compound  space group  functional  remark  result  lab value
SnHf5N8  R-3m  MACE-MPA-0 (machine-learned potential)  -  shear modulus (Hill average) 72.27 GPa; Young's modulus (Hill average) 190.7 GPa; elastic constant C11 295.9 GPa; elastic constant C12 135.9 GPa; elastic constant C13 113.4 GPa; elastic constant C33 268.1 GPa  -
rock-salt YSb  -  SevenNet-l3i5 (machine-learned potential)  -  shear modulus (Hill average) 28.68 GPa; Young's modulus (Hill average) 74.38 GPa; elastic constant C11 144.7 GPa; elastic constant C12 19.18 GPa; elastic constant C44 15.92 GPa  -
NaAgClBr  R3m  PET-MAD-S 1.6 (machine-learned potential)  -  shear modulus (Hill average) 11.55 GPa; Young's modulus (Hill average) 31.17 GPa; elastic constant C11 49.29 GPa; elastic constant C12 26.14 GPa; elastic constant C13 27.91 GPa; elastic constant C33 47.88 GPa  -
Al2AsSb  R3m  PET-OMAD-S (machine-learned potential)  -  shear modulus (Hill average) 31.27 GPa; Young's modulus (Hill average) 79.23 GPa; elastic constant C11 102.3 GPa; elastic constant C12 33.64 GPa; elastic constant C13 31.58 GPa; elastic constant C33 112.2 GPa  -
Au3NbSe4  P-43m  PET-OMAD-S (machine-learned potential)  -  shear modulus (Hill average) 18.09 GPa; Young's modulus (Hill average) 46.50 GPa; elastic constant C11 68.95 GPa; elastic constant C12 19.63 GPa; elastic constant C44 14.68 GPa  -
Hg4SSeTe2  P-42m  Stillinger-Weber (force field)  -  shear modulus (Hill average) 16.55 GPa; Young's modulus (Hill average) 44.62 GPa; elastic constant C11 65.02 GPa; elastic constant C12 39.28 GPa; elastic constant C13 41.48 GPa; elastic constant C33 66.59 GPa  -
wolframite-type ScNbO4  -  MACE-MPA-0 (machine-learned potential)  -  shear modulus (Hill average) 61.44 GPa; Young's modulus (Hill average) 163.0 GPa; Poisson's ratio (Hill average) 0.326; longitudinal speed of sound in a polycrystal 7.174 km/s; transverse speed of sound in a polycrystal 3.643 km/s; elastic Debye temperature 530.0 K  -
zinc-blende ZnTe  -  PBE+D3(BJ)  -  shear modulus (Hill average) 22.63 GPa; Young's modulus (Hill average) 59.49 GPa; elastic constant C44 30.88 GPa  shear modulus 23.5 GPa, Young's modulus 61.3 GPa (bulk sample, nanoindentation), C44 31.2 GPa (300 K)
Sn2GeSi5  Cmm2  MACE-MPA-0 (machine-learned potential)  -  shear modulus (Hill average) 30.25 GPa; Young's modulus (Hill average) 79.23 GPa; Poisson's ratio (Hill average) 0.310; Vickers hardness (empirical estimate) 4.567 GPa; longitudinal speed of sound in a polycrystal 5.326 km/s; transverse speed of sound in a polycrystal 2.797 km/s  -
Cd5ZnS5Se  P31m  Stillinger-Weber (force field)  -  shear modulus (Hill average) 39.61 GPa; Young's modulus (Hill average) 98.43 GPa; elastic constant C11 118.1 GPa; elastic constant C12 39.18 GPa; elastic constant C13 33.79 GPa; elastic constant C33 124.0 GPa  -
Mn3Pd3AsP2  P-6  PET-OMat-S (machine-learned potential)  -  shear modulus (Hill average) 25.35 GPa; Young's modulus (Hill average) 69.82 GPa; elastic constant C11 144.8 GPa; elastic constant C12 109.8 GPa; elastic constant C13 59.16 GPa; elastic constant C33 125.8 GPa  -
InAlAsSb  P3m1  GGA-PBE  doubtful  shear modulus (Hill average) 25.41 GPa; Young's modulus (Hill average) 64.85 GPa; elastic constant C11 85.18 GPa; elastic constant C12 34.85 GPa; elastic constant C13 22.94 GPa; elastic constant C33 102.7 GPa  -
AlBi2FeO6  R3  PET-OMat-S (machine-learned potential)  -  shear modulus (Hill average) 55.04 GPa; Young's modulus (Hill average) 142.5 GPa; elastic constant C11 243.3 GPa; elastic constant C12 115.8 GPa; elastic constant C13 46.70 GPa; elastic constant C33 171.8 GPa  -
SnGe2SeTe2  P3m1  PET-OMAD-S (machine-learned potential)  -  shear modulus (Hill average) 25.46 GPa; Young's modulus (Hill average) 62.89 GPa; elastic constant C11 81.28 GPa; elastic constant C12 20.33 GPa; elastic constant C13 27.02 GPa; elastic constant C33 50.57 GPa  -
SnGeSi2O8  Cmm2  SevenNet-l3i5 (machine-learned potential)  -  shear modulus (Hill average) 136.4 GPa; Young's modulus (Hill average) 340.2 GPa  -
In2S3  R-3c  GGA-PBE  -  shear modulus (Hill average) 22.78 GPa; Young's modulus (Hill average) 61.68 GPa; elastic constant C11 112.6 GPa; elastic constant C12 64.04 GPa; elastic constant C13 45.38 GPa  -